Simulation summary

According to r²SCAN, Ti3SiN [Cmcm] has a mean Ti Bader volume of 10.5 Å3, a mean Si Bader volume of 22.0 Å3 and a mean N Bader volume of 11.4 Å3.